compound  theory  remark  result
reaction AlCpCl2* → AlCpCl* + Cl* on Al/Co-terminated CoAl(110)  harmonic transition-state theory on optB88-vdW//rev-vdW-DF2  the same calculation in rev-vdW-DF2 missed its lab check on barriers  log10 of the forward rate constant in s⁻¹ at 200 °C 11.5; log10 of the forward rate constant in s⁻¹ at 300 °C 11.7; log10 of the forward rate constant in s⁻¹ at 400 °C 11.8; 300 °C reverse rate constant per site at unit coverages, log10(k/s⁻¹) 10.7; log10 γ at 300 °C, γ = reaction probability per gas-surface collision 0.0
the reaction CH2NH2* → CH2NH* + H* on W(110)  harmonic transition-state theory on r2SCAN+rVV10//rev-vdW-DF2  the same calculation in rev-vdW-DF2 missed its lab check on barriers  log10 of the forward rate constant in s⁻¹ at 200 °C 4.6; log10 of the forward rate constant in s⁻¹ at 300 °C 6.1; log10 of the forward rate constant in s⁻¹ at 400 °C 7.1; 300 °C reverse rate constant per site at unit coverages, log10(k/s⁻¹) -4.6
surface reaction Ir(CH3C(O)CC(CH3)O)(CO)2* = Ir(CO)2* + CH3C(O)CC(CH3)O* at Ir(211)  harmonic transition-state theory on r2SCAN+rVV10//rev-vdW-DF2  the same calculation in rev-vdW-DF2 missed its lab check on barriers  log10 of the forward rate constant in s⁻¹ at 200 °C 8.2; log10 of the forward rate constant in s⁻¹ at 300 °C 9.0; log10 of the forward rate constant in s⁻¹ at 400 °C 9.5; 300 °C reverse rate constant per site at unit coverages, log10(k/s⁻¹) 3.4
elementary step *NO → *N + *O on the Al/Ir-terminated (110) surface of IrAl  harmonic transition-state theory on r2SCAN+rVV10//rev-vdW-DF2  the same calculation in rev-vdW-DF2 missed its lab check on barriers  log10 of the forward rate constant in s⁻¹ at 200 °C 7.7; log10 of the forward rate constant in s⁻¹ at 300 °C 8.4; log10 of the forward rate constant in s⁻¹ at 400 °C 8.9; 300 °C reverse rate constant per site at unit coverages, log10(k/s⁻¹) -7.2